r2SCAN+rVV10 predicts that monoclinic Rb$_3$BiPu$_2$Te$_6$ in No. 12 has a formation energy of -1.21 eV per atom.
r2SCAN+U gives tetragonal LiCuNiF$_6$ in No. 102 a formation energy of -2.26 eV per atom.
r2SCAN+U gives Tl3Cd2NiF9 in P-3m1 a formation energy of -2.24 eV per atom.
r²SCAN gives orthorhombic CaAu$_3$In$_3$ in No. 59 a formation energy of -0.51 eV per atom.
r²SCAN predicts that hexagonal Ga$_6$(BO$_3$)$_5$F$_3$ in No. 176 has a formation energy of -2.44 eV per atom.
r²SCAN gives orthorhombic La$_3$Ru$_3$Al in No. 63 a formation energy of -0.34 eV per atom.
r²SCAN predicts that monoclinic Cu$_2$PuO$_2$(PO$_4$)$_2$ in No. 12 has a formation energy of -2.09 eV per atom.
r2SCAN+rVV10 predicts that trigonal La$_4$As$_2$Cl$_3$ in No. 164 has a formation energy of -2.15 eV per atom.
r²SCAN predicts that Y6AuS5 in C2/m has a formation energy of -2.05 eV per atom.
r2SCAN+rVV10 predicts that monoclinic Hg$_2$PaF$_7$ in No. 9 has a formation energy of -2.99 eV per atom.
r²SCAN predicts that Sr3Pt8Sn in R3m has a formation energy of -0.78 eV per atom.
r²SCAN predicts that hexagonal Zr$_2$SnN in No. 194 has a formation energy of -1.22 eV per atom.
r2SCAN+rVV10 gives hexagonal VMoTe$_4$ in No. 187 a formation energy of -0.36 eV per atom.
r2SCAN+rVV10 predicts that BiScSe in P4/nmm has a formation energy of -1.19 eV per atom.
r²SCAN predicts that Ba4EuPt3O12 in C2/m has a formation energy of -2.02 eV per atom.
r2SCAN+rVV10 gives trigonal Mg$_2$ZnBi$_2$ in No. 156 a formation energy of -0.16 eV per atom.
r²SCAN gives L10 NiPd in P4/mmm a formation energy of 0.04 eV per atom.
r²SCAN predicts that rhombohedral Rb$_3$Sc$_2$F$_9$ in No. 167 has a formation energy of -3.75 eV per atom.
r²SCAN gives rhombohedral La$_2$Co$_7$ in No. 166 a formation energy of 0.06 eV per atom.
r2SCAN+U+rVV10 gives trigonal CsCdCrCl$_6$ in No. 149 a formation energy of -1.59 eV per atom.
r2SCAN+rVV10 gives BaNbS4 in C2/c a formation energy of -1.39 eV per atom.
r²SCAN gives CoNi15Ge4 in P4/mmm a formation energy of -0.18 eV per atom.
r²SCAN gives LaCuGa in Pnma a formation energy of -0.50 eV per atom.
r2SCAN+U+rVV10 gives Tl2MnBr4Cl2 in I4/mmm a formation energy of -0.94 eV per atom.
r2SCAN+rVV10 gives rhombohedral LaInSe$_2$ in No. 166 a formation energy of -1.53 eV per atom.
r²SCAN predicts that HgP2H4 in Cc has a formation energy of 0.02 eV per atom.
r²SCAN gives orthorhombic AuZr$_{2}$N in Cmcm, orthorhombic a formation energy of -1.32 eV per atom.
r²SCAN predicts that orthorhombic Ca$_2$LaZn$_4$ in No. 71 has a formation energy of -0.30 eV per atom.
r²SCAN gives Ti5Rh6Au in Immm a formation energy of -0.78 eV per atom.
r²SCAN gives Fe2Pd3Pt3 in Pmmm a formation energy of -0.23 eV per atom.
r2SCAN+rVV10 predicts that triclinic Rb$_2$AuGaCl$_6$ in No. 1 has a formation energy of -1.58 eV per atom.
r2SCAN+rVV10 predicts that triclinic C$_3$H$_{10}$Cl$_5$Hg$_2$N in No. 2 has a formation energy of -0.47 eV per atom.